Simulation summary

potassium rubidium palladium hydride (KRbPdH2) (Cmcm) / MACE-MPA-0 (machine-learned potential) / ΔHf: -0.26 eV per atom
Hf-Zr-Ru-Sn compound HfZrRu2Sn2 (P-4m2) / r2SCAN+SOC / density of states within about 0.2 eV of the Fermi energy: 1.461 states/eV per atom
Ba4SeTe3 (Pmmm), -2.4% biaxial strain in the (001) plane / GGA-PBEsol / strain energy: 9.606 meV atom⁻¹ / average in-plane stress (σxx + σyy)/2 (tensile > 0): -1.656 GPa
magnesium zinc oxide (MgZnO2) (R-3m), +3.6% shear deformation between [0001] and [11-20] / r²SCAN / strain energy: 2.917 meV atom⁻¹ / shear stress τ: 2.749 GPa